Crystal & Symmetry & Case & Theory & Remark & ¹⁷⁷Hf isotropic hyperfine parameter a_iso [MHz] & ¹⁷⁷Hf anisotropic hyperfine parameter b (A∥ = a + 2b) [MHz] \\
\hline
monoclinic HfO2 & P21/c & interstitial Rh, charge 0, spin 1/2, about C1 symmetry, nucleus: Hf with 7 O at 2.04 to 2.35 Å, 2.9 Å from the atom with the most spin & r²SCAN on HSE06 geometries & hardly checked against measurements for such a metal; this charge is never the stable one; the isotropic part lacks core polarization & -4.05 & -0.23 \\